Simulation summary

Q: What does WC give for Ca4PBiBrCl [No. 10] (remark: doubtful: it includes the strain energy of another functional's geometry)?
A: The mixing enthalpy with respect to P2/m Ca4PBiBr2 and P2/m Ca4PBiCl2 is 10.80 meV per atom.